According to RPBE, a single In adatom on the Rh(100) surface (remark: the same calculation in r2SCAN+rVV10 missed its lab check on barriers) has a hopping diffusion barrier in the easiest direction of 0.393 eV.

At the RPBE level, Co/Cu(111) (single adatom, 3% biaxial compression) (remark: not checked against measurements) shows a hopping diffusion barrier in the easiest direction of 0.022 eV.

According to PBEsol, Al/Ta(110) (single adatom, 3% biaxial tensile strain) (remark: not checked against measurements) has a hopping diffusion barrier in the easiest direction of 0.496 eV.

At the PBEsol level, a single Au adatom on the Al(100) surface (remark: the same calculation in r2SCAN+rVV10 missed its lab check on barriers) shows a hopping diffusion barrier in the easiest direction of 1.056 eV and a barrier for exchange with a surface atom of 0.376 eV.

According to PBEsol, a single Au adatom on Pt(100) (remark: the same calculation in r2SCAN+rVV10 missed its lab check on barriers) has a hopping diffusion barrier in the easiest direction of 0.727 eV and a barrier for exchange with a surface atom of 0.736 eV.

According to RPBE, the W monomer on Mo(110) with a quarter of the first-layer atoms replaced by Ti (remark: not checked against measurements; the added element's arrangement is assumed) has a hopping diffusion barrier in the easiest direction of 1.308 eV.

According to rev-vdW-DF2, a single Ga adatom on Si(100)-(2×1):Cl (1 Cl per Si dimer atom) (remark: the same calculation in r2SCAN+rVV10 missed its lab check on barriers) has a hopping diffusion barrier in the easiest direction of 0.335 eV.

At the RPBE level, a single Mn adatom on Au(111) under 1.5% of biaxial compression (remark: not checked against measurements) shows a hopping diffusion barrier in the easiest direction of 0.048 eV and a barrier for exchange with a surface atom of 0.304 eV.